First-principles data

amorphous SiO2 with 4.1 OH/nm², reaction O-H* + Ru(tmm)(CO)3 → O-Ru(CO)3(tmm·H)* (Ru(tmm)(CO)3 = tricarbonyl(trimethylenemethane)ruthenium) at a full inhibitor layer of benzoic acid (bound by PhCOOH + OH* → C7H5O2* + H2O; 3.4 per nm²), less one molecule per cell,, 1.45 nm² cell / r2SCAN+rVV10 (remark: one patch of a glass that a learned potential made; the slab has a lower form) / Bader charge of the reacting O atom at the transition state -1.52 e / Bader charge of the reacting H atom at the transition state 0.25 e / Bader charge of the reacting Ru atom at the transition state 0.98 e / Bader charge of the reacting C atom at the transition state -0.19 e
amorphous Ta2O5 with 4.7 OH/nm², reaction O-[C5H13O2Si]* + MoCl5 → O-MoCl4* + [C5H13O2Si]Cl at a full inhibitor layer of trimethoxy(propyl)silane (bound by Si(nPr)(OMe)3 + H* → SiC5H13O2* + CH4O; 1.6 per nm²), 1.27 nm² cell / r2SCAN+rVV10 (remark: an unconfirmed saddle; one patch of a glass that a learned potential made; the slab has a lower form) / Bader charge of the reacting O atom at the transition state -1.08 e / Bader charge of the reacting Si atom at the transition state 3.10 e / Bader charge of the reacting Mo atom at the transition state 2.22 e / Bader charge of the reacting Cl atom at the transition state -0.67 e